Simulation summary

| Crystal | Symmetry | System | Method | Result |
|---|---|---|---|---|
| trigonal NbSi$_3$C$_4$ | P3m1, trigonal | - | WC | density of states within about 0.4 eV of the Fermi level 0.254 states/eV per atom |
| MgZnSe2 | P3m1 | (11-20) surface, 6.1 Å film | MACE-MPA-0+D3(BJ) (machine-learned potential) | surface energy 0.56 J/m² |